Simulation summary

r2SCAN predicts that the V_S^{×} defect (6-fold site) in tetragonal La6YS8 (space group I4/mmm, tetragonal) (30-atom cell, from the pure elements) has a formation energy of 5.33 eV.
optB88-vdW gives the Ir_i^{×} defect in monoclinic Y4Ir4Ga (space group C2/m, monoclinic) (27-atom cell, from the pure elements) (remark: doubtful: it includes the strain energy of another functional's geometry) a formation energy of 1.52 eV.
MS-B86bl gives the Pb_i^{×} defect in tetragonal Pb2CdSSe2 (space group I4mm, tetragonal) (30-atom cell, from the pure elements) (remark: doubtful: it includes the strain energy of another functional's geometry) a formation energy of 3.07 eV.
optB88-vdW predicts that the Li_i^{×} defect in tetragonal AgTlI2 (space group I4/mcm, tetragonal) (32-atom cell, from the pure elements) (remark: doubtful: it includes the strain energy of another functional's geometry) has a formation energy of -0.39 eV.